Calculated properties

[HSE06] wurtzite AlN [P63mc], Si on Al's site, charge +1: Si-N bond length (4 nearest N atoms) = 1.78 Å, force constant k of the Si–N stretch (4 nearest N atoms) = 11.8 eV/Å²